Computed values

Formula	Space group	System	Method	Result
Y3ScO6	R-3	-1% uniaxial strain along [11-20]	MACE-MPA-0 (machine-learned potential)	energy relative to the unstrained cell 0.784 meV/atom; uniaxial stress, positive in tension -1.729 GPa
Hf2GeS4Se2	No. 8	uniaxial [010] strain of -0.5%	DFT-LDA	energy relative to the unstrained cell 0.244 meV/atom; uniaxial stress, positive in tension -0.617 GPa
Ba3P2O2Se6	P-3m1	+1.5% biaxial strain in the (0001) plane, other dimensions held	r2SCAN meta-GGA	energy relative to the unstrained cell 2.195 meV/atom; mean in-plane stress, positive in tension 0.802 GPa
cubic potassium metatantalate	-	under +3.6% shear between [001] and [110]	rev-vdW-DF2	energy relative to the unstrained cell 5.216 meV/atom; shear stress 3.606 GPa
TeSe2	C2	-2% uniaxial strain along [010]	r²SCAN+D3(BJ)	energy relative to the unstrained cell 0.595 meV/atom; uniaxial stress, positive in tension -0.342 GPa
CdB2PbO6	No. 148	(10-10)-plane biaxial strain: +2.4%	PET-OMat-S (machine-learned potential)	energy relative to the unstrained cell 6.914 meV/atom; mean in-plane stress, positive in tension 3.766 GPa
BiSbOS2	No. 129	biaxially strained by +3% in the (001) plane, cell otherwise fixed	r²SCAN+D3(BJ)	energy relative to the unstrained cell 24.28 meV/atom; mean in-plane stress, positive in tension 5.792 GPa
elemental silicon-III	-	uniaxial [111] strain of +2.4%	vdW-DF3-opt1	energy relative to the unstrained cell 5.047 meV/atom; uniaxial stress, positive in tension 3.696 GPa
Zn2SSe	P-4m2	+2.4% biaxial strain in the (001) plane	DFT (PBEsol)	energy relative to the unstrained cell 6.070 meV/atom; mean in-plane stress, positive in tension 1.915 GPa
BaB2SnO6	No. 148	biaxially strained by -1.5% in the (0001) plane, cell otherwise fixed	r²SCAN+SOC	energy relative to the unstrained cell 5.936 meV/atom; mean in-plane stress, positive in tension -5.050 GPa
CaPb2SnTe4	No. 123	(001)-plane biaxial strain: +1.2%	TPSS	energy relative to the unstrained cell 3.043 meV/atom; mean in-plane stress, positive in tension 1.274 GPa
Ga2O3	Pbcn	+1% biaxial strain in the (100) plane	PET-OMat-S+D3(BJ) (machine-learned potential)	energy relative to the unstrained cell 1.836 meV/atom; mean in-plane stress, positive in tension 2.991 GPa
wurtzite SiGe	P63mc	+2.4% biaxial strain in the (0001) plane	r2SCAN meta-GGA	energy relative to the unstrained cell 15.51 meV/atom; mean in-plane stress, positive in tension 4.779 GPa
potassium aurate(III)	No. 63	(001)-plane biaxial strain: +1.5%	DFT (PBEsol)	energy relative to the unstrained cell 1.649 meV/atom; mean in-plane stress, positive in tension 0.889 GPa
AgInSe2	R-3m	+1.5% biaxial strain in the (11-20) plane	MACE-MPA-0 (machine-learned potential)	energy relative to the unstrained cell 2.732 meV/atom; mean in-plane stress, positive in tension 1.235 GPa
Zn2Hg4Se5Te	P3m1	+3% biaxial strain in the (10-10) plane, other dimensions held	Stillinger-Weber (force field)	energy relative to the unstrained cell 17.95 meV/atom; mean in-plane stress, positive in tension 3.392 GPa
zincblende indium monophosphide	-	under +3.6% shear between [001] and [110]	GFN1-xTB (tight binding)	energy relative to the unstrained cell 3.622 meV/atom; shear stress 1.213 GPa
HfTiRuPtSb2	No. 9	+2.4% strain along the [010] axis, no transverse cell relaxation	DFT (PBEsol)	energy relative to the unstrained cell 8.329 meV/atom; uniaxial stress, positive in tension 5.492 GPa
Na3Li3TePo2	Imm2	+0.75% uniaxial strain along [001]	r2SCAN meta-GGA	energy relative to the unstrained cell 0.150 meV/atom; uniaxial stress, positive in tension 0.220 GPa
Y3CuSnS7	P63	+3% biaxial strain in the (0001) plane, other dimensions held	DFT (PBEsol)	energy relative to the unstrained cell 17.54 meV/atom; mean in-plane stress, positive in tension 4.269 GPa
GaAl2N3	No. 139	(001)-plane biaxial strain: -2.4%	DFT (PBEsol)	energy relative to the unstrained cell 15.55 meV/atom; mean in-plane stress, positive in tension -12.49 GPa
HfTi4S10	C2/m	+1.6% biaxial strain in the (001) plane, other dimensions held	r²SCAN+rVV10	energy relative to the unstrained cell 4.750 meV/atom; mean in-plane stress, positive in tension 2.276 GPa
GaAl4N5	No. 87	uniaxial [001] strain of +0.5%	PET-OMAD-S (machine-learned potential)	energy relative to the unstrained cell 0.228 meV/atom; uniaxial stress, positive in tension 1.631 GPa
YPd	No. 63	uniaxial [010] strain of -1.2%	MACE-MPA-0 (machine-learned potential)	energy relative to the unstrained cell 0.771 meV/atom; uniaxial stress, positive in tension -0.890 GPa